DFT results

WB₂C₂ (P6₃/mmc, no. 194) / HSE06 / density: 9.71 g/cm³
MgNiGe (Imma) / r²SCAN / density: 5.92 g/cm³ / decomposition energy ΔE_d (compound minus competing phases): 106 meV atom⁻¹ / cohesive energy per atom: 3.67 eV atom⁻¹ / density of states at the Fermi energy: 0.36 per eV per atom
VMoBr₆ (P4₂/m, no. 84) / r²SCAN+U+rVV10 / density: 4.29 g/cm³ / decomposition energy ΔE_d (compound minus competing phases): 53 meV atom⁻¹
CaSiO₃ (calcium metasilicate) (R3̄, no. 148) / r²SCAN / density: 2.91 g/cm³ / cohesive energy per atom: 6.27 eV atom⁻¹ [experiment: CaSiO3 (wollastonite, P-1): density = 2.909 g/cm³ (at STP)]
BaReO3 (C2/m) / r²SCAN / density: 7.18 g/cm³ / decomposition energy ΔE_d (compound minus competing phases): -14 meV atom⁻¹ / cohesive energy per atom: 5.93 eV atom⁻¹
KCa₇ (Im3̄m, no. 229) / r²SCAN / density: 1.46 g/cm³ / decomposition energy ΔE_d (compound minus competing phases): 101 meV atom⁻¹ / cohesive energy per atom: 1.83 eV atom⁻¹ / density of states at the Fermi energy: 1.24 per eV per atom
KFeSe₂ (C2/c, no. 15) / r²SCAN / density: 3.73 g/cm³ / decomposition energy ΔE_d (compound minus competing phases): -56 meV atom⁻¹ / cohesive energy per atom: 3.57 eV atom⁻¹
CsTlF₃ (R3̄, no. 148) / r²SCAN+rVV10 / density: 6.17 g/cm³ / decomposition energy ΔE_d (compound minus competing phases): 1 meV atom⁻¹ / cohesive energy per atom: 3.64 eV atom⁻¹
Y₄AsP₂ (P2/m, no. 10) / PBE / density: 4.51 g/cm³ / decomposition energy ΔE_d (compound minus competing phases): 20 meV atom⁻¹ / cohesive energy per atom: 5.19 eV atom⁻¹ / density of states at the Fermi energy: 0.48 per eV per atom
ScNi₂H₆ (P6₃/mcm, no. 193), no spin / r²SCAN / density: 4.49 g/cm³ / cohesive energy per atom: 3.34 eV atom⁻¹ / density of states at the Fermi energy: 0.092 per eV per atom
NiRhF₇ (P1̄, no. 2) / r²SCAN+U / density: 4.42 g/cm³ / decomposition energy ΔE_d (compound minus competing phases): 31 meV atom⁻¹ / density of states at the Fermi energy: 0.23 per eV per atom
Li3MnPS (P4/nmm) / r²SCAN+rVV10 / density: 2.44 g/cm³ / decomposition energy ΔE_d (compound minus competing phases): 2 meV atom⁻¹ / cohesive energy per atom: 3.62 eV atom⁻¹
TiV₂W (F4̄3m, no. 216) / r²SCAN / density: 9.25 g/cm³ / cohesive energy per atom: 5.49 eV atom⁻¹ / density of states at the Fermi energy: 0.93 per eV per atom
Tl₃MoCl₅ (Cmme, no. 67) / r²SCAN+U+rVV10 / density: 5.83 g/cm³
ScPtGa2 (Cmcm) / r²SCAN / density: 9.35 g/cm³ / cohesive energy per atom: 4.80 eV atom⁻¹ / density of states at the Fermi energy: 0.35 per eV per atom
Li₂(N₃)Cl (Pmc2₁, no. 26) / PBE / density: 1.27 g/cm³ / decomposition energy ΔE_d (compound minus competing phases): 24 meV atom⁻¹ / cohesive energy per atom: 4.10 eV atom⁻¹
Mn₂CrBr₂Cl₄ (Pnnm, no. 58) / r²SCAN+U+rVV10 / density: 3.61 g/cm³ / decomposition energy ΔE_d (compound minus competing phases): 50 meV atom⁻¹
TaIr₇ (Fm3̄m, no. 225) / r²SCAN / density: 21.81 g/cm³ / decomposition energy ΔE_d (compound minus competing phases): 44 meV atom⁻¹ / cohesive energy per atom: 7.56 eV atom⁻¹ / density of states at the Fermi energy: 0.75 per eV per atom
Li2LaRh (Fm-3m) / r²SCANh / density: 5.95 g/cm³
Cs₂ThF₆ (Fm3̄m, no. 225) / r²SCAN+rVV10 / density: 4.98 g/cm³ / decomposition energy ΔE_d (compound minus competing phases): 188 meV atom⁻¹ / cohesive energy per atom: 5.20 eV atom⁻¹
Li₄Mg₂Os₂O₉ (C2/m, no. 12) / r²SCAN / density: 6.10 g/cm³ / decomposition energy ΔE_d (compound minus competing phases): 24 meV atom⁻¹ / cohesive energy per atom: 5.00 eV atom⁻¹
CdI2-type VCl2 (P-3m1) / r²SCAN / density: 3.00 g/cm³ / decomposition energy ΔE_d (compound minus competing phases): -193 meV atom⁻¹ / cohesive energy per atom: 4.14 eV atom⁻¹ [experiment: density = 3.09 g/cm³ (293 K), cohesive energy = 3.98 eV per atom (heats of formation)]
TlMnFeS3 (Pmm2) / r²SCAN / density: 5.06 g/cm³ / cohesive energy per atom: 3.83 eV atom⁻¹
LaCl₂F (C2/c, no. 15) / r²SCAN / density: 3.94 g/cm³ / decomposition energy ΔE_d (compound minus competing phases): 20 meV atom⁻¹ / cohesive energy per atom: 5.20 eV atom⁻¹
TiMn5Cu3Sn (Cm) / r²SCAN+rVV10 / density: 7.28 g/cm³ / cohesive energy per atom: 3.88 eV atom⁻¹ / density of states at the Fermi energy: 0.41 per eV per atom
Ba3Fe4MoO12 (P1) / r²SCAN+U / density: 4.59 g/cm³ / decomposition energy ΔE_d (compound minus competing phases): 22 meV atom⁻¹
Li₂NiH₆ (Fm3̄m, no. 225) / r²SCAN / density: 2.02 g/cm³ / decomposition energy ΔE_d (compound minus competing phases): 4 meV atom⁻¹ / cohesive energy per atom: 2.68 eV atom⁻¹
NaMgPt₂Zn₄ (P4/mmm, no. 123) / r²SCAN / density: 9.66 g/cm³ / cohesive energy per atom: 2.91 eV atom⁻¹ / density of states at the Fermi energy: 0.29 per eV per atom
CsScCrF₆ (I4̄m2, no. 119) / r²SCAN+U / density: 3.66 g/cm³ / decomposition energy ΔE_d (compound minus competing phases): 80 meV atom⁻¹
AgIn₅Te₈ (P4̄2m, no. 111) / r²SCAN+rVV10 / density: 5.78 g/cm³ / decomposition energy ΔE_d (compound minus competing phases): -9 meV atom⁻¹ / cohesive energy per atom: 3.00 eV atom⁻¹
α-zinc metaphosphate / r²SCAN / density: 3.63 g/cm³ / decomposition energy ΔE_d (compound minus competing phases): -37 meV atom⁻¹ / cohesive energy per atom: 5.03 eV atom⁻¹ [experiment: ZnP2O6 (amorphous): density = 2.88 g/cm³ (melt-quenched glass)]
Rb₂HgF₄ (I4/mmm, no. 139) / r²SCAN / density: 5.14 g/cm³ / decomposition energy ΔE_d (compound minus competing phases): -11 meV atom⁻¹